DFT results

At the r2SCAN+U level, Co$_3$Na$_2$O$_6$ (C2/m) shows an effective mass of holes in the b direction of 5.2 m₀, an effective mass of holes at 3° to the bc-plane normal of 11 m₀ and a m* of holes at 3° from the c-axis of 32 m₀.
According to r2SCAN+U+rVV10, CoAg$_2$Cl$_4$ (I-42m) has an ab-plane hole mass of 1.6 m₀ and a m$_h$* (∥ c) of 4.1 m₀.
At the r2SCAN level, ordered Ba$_{0.5}$Ca$_{0.5}$SnO$_3$ (Pmn2$_1$) shows an effective mass of holes in the b direction of 2.6 m₀, a m$_h$* (∥ c) of 3.5 m₀ and a hole effective mass along [100] of 6.4 m₀.
According to r2SCAN, AlLi$_2$F$_5$ (Cmcm) has an effective mass of holes in the b direction of 3.2 m₀, a m$_h$* (∥ c) of 8.4 m₀ and a hole effective mass along [100] of 26 m₀.